We ran AM05 on Sr-site Y (site 1 of 2) in Sr3SbO6 (space group R-3) (1 of 12 replaced) and found that its electronic density of states near the Fermi level (within about 0.4 eV) is 0.722 states/eV per atom. We ran GGA-PBEsol on Zr-site Hf in ZrTaCo4 (space group F-43m) (1 of 4 replaced) and found that its electronic density of states near the Fermi level (within about 0.4 eV) is 1.325 states/eV per atom, its spin polarisation near the Fermi level is -15.39 %, its total spin moment ms of the cell is 5.978 μ_B and its largest on-site spin moment is 0.423 μ_B. We ran r²SCAN on FePt3 (space group P6_3/mmc) and found that its electronic density of states near the Fermi level (within about 0.4 eV) is 0.728 states/eV per atom and its largest on-site spin moment is 3.574 μ_B. In experiments on FePt3 (phase not stated), the ordered moment is 3.3 μB (for Fe). When Ca-site Cd in Ca2Rh3CuSb4 (space group C222) (1 of 6 replaced) is calculated with GGA-PBEsol, the electronic density of states near the Fermi level (within about 0.4 eV) is 0.542 states/eV per atom. When Ta7Mo (space group P4/mmm) is calculated with r²SCAN, the electronic density of states near the Fermi level (within about 0.4 eV) is 1.154 states/eV per atom. When a neutral O interstitial in La2YPt2 (space group P4/mbm) (periodic cell with 30 atoms) is calculated with r²SCAN, the electronic density of states near the Fermi level (within about 0.4 eV) is 0.846 states/eV per atom. When P-site Se in ordered CaNi2P0.5As1.5 (space group P-4m2) (1 of 4 replaced) is calculated with HSE, the electronic density of states near the Fermi level (within about 0.4 eV) is 0.408 states/eV per atom. When Co2InSn2Pb (space group Cmmm) is calculated with optB88-vdW, the electronic density of states near the Fermi level (within about 0.4 eV) is 0.758 states/eV per atom.